Simulation summary

GaP [P-6m2] by PBEsol → density of states N(E) averaged over approximately EF ± 0.2 eV 0.405 states/eV per atom, mean Fermi speed 10.58 10⁵ m/s, E − EZB 477.5 meV per atom
Ca2Rh3Ni [R-3m], +2% [1-100] uniaxial strain, lateral dimensions fixed by HSE06 → density of states N(E) averaged over approximately EF ± 0.2 eV 0.576 states/eV per atom, strain energy 4.201 meV per atom, uniaxial normal stress (compression negative) 3.872 GPa
Ba3Ca [Fm-3m] by HSE06 → density of states N(E) averaged over approximately EF ± 0.2 eV 1.378 states/eV per atom, mean Fermi speed 2.186 10⁵ m/s
Pd5Ag [P4/mmm] by SCAN → density of states N(E) averaged over approximately EF ± 0.2 eV 1.529 states/eV per atom
Ge2Sn5Si [Cmm2], +3% (001) biaxial strain by LDA → density of states N(E) averaged over approximately EF ± 0.2 eV 0.138 states/eV per atom, strain energy 13.57 meV per atom, direction-averaged in-plane stress σip (positive for tension) 2.323 GPa
Ag3CoAl4 [P4/mmm] by TM → density of states N(E) averaged over approximately EF ± 0.2 eV 0.315 states/eV per atom, spin polarization near EF -2.33 %, maximum site-projected spin moment 0.726 μ_B
Y2Cu6B [Fm-3m] by r2SCAN+rVV10 → density of states N(E) averaged over approximately EF ± 0.2 eV 0.661 states/eV per atom
SnGeSe4 [Cmmm] by r2SCAN+rVV10 → density of states N(E) averaged over approximately EF ± 0.2 eV 0.274 states/eV per atom
L10 TiAl by HSE06 → density of states N(E) averaged over approximately EF ± 0.2 eV 0.487 states/eV per atom, mean Fermi speed 6.445 10⁵ m/s
TiRu2IrAl2 [Cmmm] by r2SCAN+SOC → density of states N(E) averaged over approximately EF ± 0.2 eV 0.328 states/eV per atom
HfMoB2 [Amm2], at the lattice parameters of TaMoB2 by optB88-vdW → density of states N(E) averaged over approximately EF ± 0.2 eV 0.152 states/eV per atom, mean Fermi speed 4.432 10⁵ m/s
V4Ge3Sn [R3m] by HSE06 → density of states N(E) averaged over approximately EF ± 0.2 eV 0.540 states/eV per atom
PtPb2 [Fm-3m], at the lattice parameters of PtIn2 by LDA → density of states N(E) averaged over approximately EF ± 0.2 eV 0.416 states/eV per atom, mean Fermi speed 9.194 10⁵ m/s
Zn4OTe3 [P-43m], +3% (001) biaxial strain by r2SCAN+SOC (remark: doubtful) → density of states N(E) averaged over approximately EF ± 0.2 eV 0.148 states/eV per atom
Pb4CGe3 [P-4m2], +1.5% biaxial strain in the (001) plane by HSE06 → density of states N(E) averaged over approximately EF ± 0.2 eV 0.228 states/eV per atom, strain energy 3.020 meV per atom, direction-averaged in-plane stress σip (positive for tension) 1.038 GPa
NbMoSe3Te [P3m1], under biaxial strain of -3% in the (0001) plane, other dimensions fixed by HISS+SOC → density of states N(E) averaged over approximately EF ± 0.2 eV 0.357 states/eV per atom